Computed values

At the transition-state theory on ωB97M-V//PBE0-D3(BJ) level, the gas-phase reaction Te(OEt)2 → Te(OH)(OEt) + C2H4 (remark: not checked against measurements) shows a log10 of the high-pressure-limit unimolecular rate constant k∞ in s⁻¹ at 200 °C of -13.5, a log10 of the high-pressure-limit unimolecular rate constant k∞ in s⁻¹ at 300 °C of -8.6 and a log10 of the high-pressure-limit unimolecular rate constant k∞ in s⁻¹ at 400 °C of -5.1.

At the optB88-vdW//r²SCAN+rVV10 level, p-toluidine adsorbed on amorphous HfO2 surface with an OH density of 6.7 nm⁻² (1.19 nm² supercell) (remark: not checked against measurements; one patch of a glass that a learned potential made) shows an adsorption energy for molecular (undissociated) adsorption, negative if favourable of -1.57 eV.

At the HSE06 on r²SCAN geometries level, an O atom (bonded to 2 In, 1 Ga and 1 Zn; 3.06 Å from the defect) at an O vacancy holding one H (charge -1; as H on metal; the missing O was bonded to 2 In and 2 Ga; nearest metals Ga at 2.1 Å, In at 2.4 Å, Ga at 2.4 Å, In at 2.8 Å and In at 3.2 Å) in amorphous InGaZnO4 (cooled at 270 K/ps) (remark: such values missed their lab check; a learned potential made the glass; it may ionize in a larger cell; metals trap two of the electrons, and in HSE06 such forms are almost never as stable as charge +1; includes a lasting rearrangement of the glass) shows a ¹⁷O quadrupolar coupling constant C_Q of -1.82 MHz.

At the optB88-vdW//rev-vdW-DF2 level, the loss of one H atom from adsorbed BHI to the Mo(321) surface, leaving BI* and H* (remark: not checked against measurements) shows a surface reaction energy ΔE, each adsorbate in its own cell of -0.10 eV.

According to r²SCAN+rVV10, the reaction O-SiH2(NEt2)* + H2O → O-SiH2(OH)* + HNEt2 (co-reactant's ligand exchange; following O-H* + SiH2(NEt2)2 → O-SiH2(NEt2)* + HNEt2; the grafted Si is bonded to one O of the surface) on amorphous SiO2 surface with an OH density of 4.1 nm⁻² (1.45 nm² surface cell) (remark: not checked against measurements; one patch of a glass that a learned potential made) has an adsorption energy before reaction, E(adsorbed) − E(separated) of -0.44 eV and a reaction energy after desorption of the gaseous product, relative to the separated reactants of -0.27 eV.

At the r²SCAN-D4//ωB97X-D3(BJ) level, the gas-phase dissociative electron attachment e⁻ + SiCl4(PMe3) → SiCl4⁻ + PMe3 (remark: not checked against measurements) shows a 0 K thermochemical threshold energy of -0.61 eV.

At the DD-RSH-CAM level, a substitutional Ti impurity at the Zr site in ZrO2 [No. 29] shows a r_min(Ti–O), charge state q = +2 of 1.85 Å, a Ti off-site displacement, q = +2 of 0.39 Å, a r_min(Ti–O), charge state q = 0 of 1.83 Å, a Ti off-site displacement, q = 0 of 0.19 Å, a r_min(Ti–O), charge state q = -1 of 2.02 Å and a Ti off-site displacement, q = -1 of 0.10 Å.

At the harmonic transition-state theory on RPBE//rev-vdW-DF2 level, the reaction RuH2(PF3)4* → RuH2(PF3)3* + PF3* on Ru(0001) precovered with 5.7 CO per nm² (1.59 nm² cell) (remark: further bonds break past the saddle) shows a log10 of the reverse rate constant in s⁻¹ at 300 °C, per site at unit coverages of -8.2 and a log10 of the reactive sticking probability at 300 °C, assuming no blocking by the layer of -24.3.

At the r²SCAN-D4//ωB97X-D3(BJ) level, the gas-phase dissociative ionization e⁻ + MgCl(OSiMe3) → Mg(OSiMe3) + Cl⁺ + 2 e⁻ (remark: not checked against measurements) shows a 0 K thermochemical threshold energy of 17.75 eV.

At the DFT (r2SCAN) level, an O atom (neighbours Ga at 1.84 Å (which has 3 O), Zn at 1.92 Å (4 O), Zn at 1.95 Å (4 O); 3.33 Å from the defect) at an O vacancy holding one H (charge 0; as H on metal; the missing O was bonded to 2 Ga and 1 Zn; nearest metals Ga at 1.6 Å, Ga at 2.0 Å, Zn at 2.2 Å, Ga at 3.3 Å and Ga at 3.5 Å) in amorphous oxide of Ga and Zn in the atomic ratio 1:1 (remark: a learned potential made the glass; it may ionize in a larger cell; this form is never the stable one in HSE06) shows a spin-up minus spin-down s-electron count in the atomic PAW sphere of 0.007 electrons and a p-projected spin density integrated over the atomic PAW sphere of 0.046 electrons.

According to HSE06-D3(BJ)//r²SCAN+rVV10, the etch step (*Si)SiCl3 + Cl(g) → *Si• + SiCl4(g) (Cl• breaking the last Si-Si back bond; once the site has reacted with 2 Cl2) on Si(100)-(2×1) surface with every surface dimer terminated by one Cl per atom (1.18 nm² surface cell) (remark: not checked against measurements; includes the strain of a crowded layer; its electronic state is in doubt; without the halogen atom's spin-orbit coupling) has a reaction energy from the separated reactants to the adsorbed products, before desorption of -4.61 eV.

According to LAK + Boltzmann transport with a constant mean free path, Mg17Ba2 [No. 166] (after r2SCAN structural relaxation) (remark: the same calculation in r2SCAN missed its lab check) has an apparent carrier concentration from the magnitude of the mean Hall coefficient at 295 K of 1.70 ×10²² cm⁻³ and a Hall-effect mobility at 295 K per nm of carrier mean free path of 1.67 cm² V⁻¹ s⁻¹.

At the r²SCAN+rVV10 level, an isolated slab with 6 metal-atom layers built from bulk P42/nmc Hf0.5Zr0.5O2 in the (110) orientation (orientation given for a 3.6 Å × 3.6 Å × 5.2 Å cell, alternating hafnium and zirconium planes, biaxial strain ε = -3%, bare surfaces) (remark: not checked against measurements; it may have no barrier to the lower form; only metastable) shows a surface formation energy (mean of both faces, relative to the equally strained crystal) of 1.98 J m⁻², a ΔE vs. unstrained bulk m-phase (P21/c) of 697.2 meV per cation, a ΔE above the lowest-energy configuration found for the same film of 122 meV per cation and a magnitude of the vacuum potential step across the slab of 0.00 eV.

According to ωB97M-V//PBE0-D3(BJ), gaseous Cu(hfac)2(NH3) (hfac: hexafluoroacetylacetonato) has an electronic ground-state spin multiplicity of 2.

At the ωB97M-V//PBE0-D3(BJ) level, the gas-phase reaction TiCp(OMe)3 + NH3 → TiCp(NH2)(OMe)2 + MeOH (remark: not checked against measurements) shows a heat of reaction at 298 K (ΔH, negative if exothermic) of 61.1 kJ mol⁻¹, a reaction Gibbs free energy at 298 K and 1 bar of 57 kJ mol⁻¹, a reaction Gibbs free energy at 500 K and 1 bar of 52 kJ mol⁻¹ and a reaction Gibbs free energy at 700 K and 1 bar of 47 kJ mol⁻¹.

According to hybrid DFT (HSE06), a Pt interstitial in beta-Si3N4 (total magnetization (μB): 0 for q = +2, 1 for q = +1) (remark: the spin is unsure; a lower electronic state was found; such values missed their lab check) has a reorganization energy in charge state +2, from the optimized geometry of charge state +1 of 0.99 eV, a Huang–Rhys factor in charge state +2, starting from the geometry of charge state +1 of 16, an effective phonon energy ħΩ in charge state +2, along the +2/+1 configuration coordinate of 54 meV, a reorganization energy in charge state +1, from the optimized geometry of charge state +2 of 1.06 eV, a Huang–Rhys factor in charge state +1, starting from the geometry of charge state +2 of 19 and an effective phonon energy ħΩ in charge state +1, along the +2/+1 configuration coordinate of 48 meV.

At the r²SCAN on r²SCAN+rVV10 geometries level, a proton bound to O at the 180° domain wall on (11-20) in R3c LiNbO3 (the Y wall, charge +1, defect at (0.25, 0.625, 0.875) of the non-polar parent's rhombohedral cell, one defect per 82 Å² of wall) (remark: not checked against measurements; the defect changes its form as the wall passes; uncorrected for its images' field, which can attract the wall) shows a barrier to the wall stepping through the defect in the more favourable direction of 0.104 eV, an Eb (wall step through the defect, harder direction) of 0.149 eV, an overall DW propagation barrier across the defect site (easier direction) of 0.600 eV and an overall migration barrier of the domain wall past the defect in the harder direction of 0.633 eV.

According to PBE0-D3(BJ), gaseous SiCpF3 has a molecular dipole moment of 2.16 D, an E(HOMO) of -6.97 eV, a calculated HOMO-LUMO energy gap of 5.99 eV, a ZPE correction to the electronic energy of 245.0 kJ mol⁻¹, a molar entropy under standard conditions of pressure, 298 K of 380 J/(mol K) and a harmonic wavenumber of the strongest infrared band of 964 1/cm.

At the r²SCAN+rVV10 level, a free-standing (110) film of 2 cation layers cut from rutile (P42/mnm) GeO2 (bare) (remark: this method missed its lab check) shows a (d_1,2 − d_bulk)/d_bulk for cation planes numbered from the surface (mean over both sides of the slab) of 2.1 %.

According to DFT-PBEsol, Pt [No. 225] ((110)[001] shear loading, all other σij = 0) (remark: the same calculation in r2SCAN missed its lab check; sensitive to the electronic smearing; in r2SCAN an instability sets in before the peak) has an ideal shear strength (ISS) taken as the first peak in true stress of 7.99 GPa.

According to hybrid DFT (HSE06), a substitutional Pd impurity at the Ga site in cubic GaAs (remark: spin-orbit coupling matters here, and is left out; a charge may not be stable; less sure for a partly filled d or f shell; a lower state may be missing) has a charge-state transition level (0/+1) referenced to the VBM of 0.23 eV, a charge-state transition level (0/+1) under the CBM of 1.13 eV, a charge-state transition level (-1/0) referenced to the VBM of 0.60 eV, a charge-state transition level (-1/0) under the CBM of 0.76 eV, a charge-state transition level (-2/-1) referenced to the VBM of 1.15 eV and a charge-state transition level (-2/-1) under the CBM of 0.21 eV.

According to DFT (r2SCAN), NiLuC2 [No. 38] (remark: not checked against measurements; the lattice has imaginary phonons at 295 K in one or more functionals) has a ρ₀λ product along a (constant mean free path approximation) of 9.93 ×10⁻¹⁶ Ω m², a ρ₀λ product along b (constant mean free path approximation) of 36.9 ×10⁻¹⁶ Ω m², a c-axis ρ₀λ figure of merit in the constant-mean-free-path approximation of 67.9 ×10⁻¹⁶ Ω m² and a product of bulk resistivity and electron mean free path, averaged over current directions, with constant mean free path of 21.1 ×10⁻¹⁶ Ω m².

According to RPBE on rescaled r²SCAN geometries, an additional H atom in a-Ta4N5 (in one cell, at the most stable site, with nearby atoms N 1.03, N 1.99, Ta 2.63 Å away, without zero-point energy) (remark: not checked against measurements; a learned potential made the glass) has an incorporation energy per atom at the most stable site (H2 gas reference) of -0.15 eV.

At the PBEsol on rescaled RPBE geometries level, interstitial N diffusion in Co [No. 194] (ferromagnetic phase) (remark: the same calculation in RPBE missed its lab check on diffusivities) shows an activation barrier for 3D migration neglecting zero-point vibrational energy of 1.36 eV and a ZPE-corrected 3D migration barrier (ZPE from RPBE) of 1.34 eV.